Simulation summary

Crystal	Symmetry	Method	E_form [eV/atom]
HfSiF₈	P-42₁m, no. 113	r2SCAN+rVV10	-3.60
InNbTe₃	P4/nmm, no. 129	r2SCAN+rVV10	-0.26
half-Heusler TiRhSb	-	DFT (r2SCAN)	-0.94
IrZn₄C₃	R-3m, no. 166	DFT (r2SCAN)	0.86
HfAl₄GeSb	Amm2, no. 38	DFT (r2SCAN)	-0.11
CaZnUO₅	P2₁/m, no. 11	DFT (r2SCAN)	-2.97
BiAuSc₂O₆	C2/m, no. 12	r2SCAN+rVV10	-2.20
NaLi₆La₄V₈O₂₄	Pmm2, no. 25	DFT (r2SCAN)	-2.82